First-principles data

Nb<sub>2</sub>TiSe<sub>6</sub> (C2/m)
functional: r²SCAN+D3(BJ)
cell parameter a: 13.74 angstrom
unit-cell edge length b: 3.494 angstrom
lattice constant c: 8.663 angstrom
theoretical density: 5.983 g cm⁻³
average nearest-neighbour interatomic distance: 2.568 angstrom
angle between the a and c axes of the conventional cell: 109.2 degrees

Fe<sub>3</sub>Ir (Fm-3m)
functional: DFT-r2SCAN
cell parameter a: 5.883 angstrom
theoretical density: 11.74 g cm⁻³
average nearest-neighbour interatomic distance: 2.547 angstrom
average bond length from Fe to its 8 closest atoms: 2.547 angstrom

AlNbO<sub>4</sub> (P2/c)
functional: DFT-r2SCAN
cell parameter a: 4.543 angstrom
unit-cell edge length b: 5.451 angstrom
lattice constant c: 4.867 angstrom

Zn<sub>2</sub>In<sub>3</sub>MnS<sub>8</sub> (R-3m)
functional: DFT-r2SCAN
cell parameter a: 7.464 angstrom
lattice constant c: 18.08 angstrom
theoretical density: 4.492 g cm⁻³
average nearest-neighbour interatomic distance: 2.421 angstrom
average bond length from In to its 6 closest atoms: 2.606 angstrom

FeGe<sub>2</sub> (I4/mcm), scandium-for-germanium substitution, 1-in-16 replacement
functional: DFT-r2SCAN
cell parameter a: 5.956 angstrom
lattice constant c: 4.932 angstrom
average of the 15 shortest interatomic distances from the doping site: 2.925 angstrom
change in average atomic volume: 1.562 %

InAl5P4Sb2 (P1), As substituting for P (site 2 of 4), 1 in 12
functional: DFT-r2SCAN
cell parameter a: 4.075 angstrom
unit-cell edge length b: 8.190 angstrom
lattice constant c: 9.139 angstrom
average of the 4 shortest interatomic distances from the doping site: 2.516 angstrom
change in average atomic volume: 0.587 %

BaGaTaO<sub>5</sub> (C2/c)
functional: DFT-r2SCAN
cell parameter a: 7.081 angstrom
unit-cell edge length b: 9.457 angstrom
lattice constant c: 7.555 angstrom

V<sub>2</sub>HfTa<sub>2</sub>C<sub>5</sub> (R3m), nitrogen-for-carbon substitution (next to 3 Hf and 3 Ta), 1-in-20 replacement
functional: DFT-r2SCAN
cell parameter a: 3.110 angstrom
lattice constant c: 37.57 angstrom
average of the 6 shortest interatomic distances from the doping site: 2.264 angstrom
change in average atomic volume: -0.255 %

TaCu<sub>3</sub> (P4/mmm)
functional: DFT-r2SCAN
cell parameter a: 2.839 angstrom
lattice constant c: 6.511 angstrom

MgY<sub>3</sub>Pd<sub>2</sub>CuAl<sub>2</sub> (Amm2)
functional: DFT-r2SCAN
cell parameter a: 3.980 angstrom
unit-cell edge length b: 12.46 angstrom
lattice constant c: 7.318 angstrom
theoretical density: 5.686 g cm⁻³
average nearest-neighbour interatomic distance: 2.737 angstrom
shortest nearest-neighbor distance: 2.576 angstrom

Pd<sub>3</sub>Au<sub>2</sub>In<sub>3</sub> (P6<sub>3</sub>/mcm), platinum-for-gold substitution, 1-in-8 replacement
functional: DFT-r2SCAN
cell parameter a: 7.956 angstrom
lattice constant c: 5.479 angstrom
average of the 8 shortest interatomic distances from the doping site: 2.871 angstrom
change in average atomic volume: -0.390 %

In4P2AsSb (Cm), Si substituting for As (site 2 of 2), 1 in 4
functional: DFT-r2SCAN
cell parameter a: 28.50 angstrom
unit-cell edge length b: 4.261 angstrom
lattice constant c: 7.547 angstrom
average of the 4 shortest interatomic distances from the doping site: 2.579 angstrom
change in average atomic volume: -0.312 %

Mg2Cd2S3Se (P3m1)
functional: DFT-r2SCAN
cell parameter a: 4.134 angstrom
lattice constant c: 13.44 angstrom

Ba<sub>3</sub>Mg<sub>4</sub>La (P4/mmm), yttrium-for-lanthanum substitution, 1-in-4 replacement
functional: DFT-r2SCAN
cell parameter a: 4.176 angstrom
lattice constant c: 17.66 angstrom
average of the 8 shortest interatomic distances from the doping site: 3.302 angstrom
change in average atomic volume: -1.249 %

In<sub>3</sub>AlP<sub>2</sub>As<sub>2</sub> (P3m1), silicon-for-arsenic substitution (next to 4 In), 1-in-8 replacement
functional: DFT-r2SCAN
cell parameter a: 4.138 angstrom
lattice constant c: 13.78 angstrom
average of the 4 shortest interatomic distances from the doping site: 2.547 angstrom
change in average atomic volume: -0.408 %

Pt2Ag (I4/mmm), Pd substituting for Pt, 1 in 18
functional: DFT-r2SCAN
cell parameter a: 2.759 angstrom
lattice constant c: 12.49 angstrom
average of the 12 shortest interatomic distances from the doping site: 2.807 angstrom
change in average atomic volume: -0.082 %

Sn<sub>3</sub>Ge<sub>11</sub>Si<sub>2</sub> (P3m1), indium-for-tin substitution (site 1 of 3), 1-in-9 replacement
functional: DFT-r2SCAN
cell parameter a: 4.087 angstrom
lattice constant c: 27.11 angstrom
change in average atomic volume: -0.492 %

Pb<sub>2</sub>Cd<sub>2</sub>S<sub>3</sub>Te (Pm)
functional: DFT-r2SCAN
cell parameter a: 7.361 angstrom
unit-cell edge length b: 4.297 angstrom
lattice constant c: 7.680 angstrom

Y<sub>2</sub>Sc<sub>2</sub>GaN<sub>5</sub> (R3m)
functional: DFT-r2SCAN
cell parameter a: 3.278 angstrom
lattice constant c: 39.51 angstrom

Sc2PAs (R-3m)
functional: DFT-r2SCAN
cell parameter a: 3.813 angstrom
lattice constant c: 18.71 angstrom

Y<sub>2</sub>TeSe (P4mm), iodine-for-tellurium substitution, 1-in-8 replacement
functional: DFT-r2SCAN
cell parameter a: 4.122 angstrom
lattice constant c: 6.348 angstrom
average of the 6 shortest interatomic distances from the doping site: 3.127 angstrom
change in average atomic volume: 0.403 %

CrAu<sub>12</sub>In<sub>3</sub> (P4/mmm), silver-for-indium substitution (site 1 of 2), 1-in-6 replacement
functional: DFT-r2SCAN
cell parameter a: 4.119 angstrom
lattice constant c: 16.93 angstrom
average of the 12 shortest interatomic distances from the doping site: 2.939 angstrom
change in average atomic volume: -0.618 %

SrPb<sub>2</sub>Te<sub>3</sub> (C2/m), tin-for-lead substitution, 1-in-10 replacement
functional: DFT-r2SCAN
cell parameter a: 8.061 angstrom
unit-cell edge length b: 14.02 angstrom
lattice constant c: 4.662 angstrom
average of the 6 shortest interatomic distances from the doping site: 3.242 angstrom
change in average atomic volume: -0.388 %

Na2CdGeSe4 (I-4), Sb substituting for Ge, 1 in 4
functional: DFT-r2SCAN
cell parameter a: 6.728 angstrom
lattice constant c: 10.37 angstrom
average of the 4 shortest interatomic distances from the doping site: 2.625 angstrom
change in average atomic volume: 2.543 %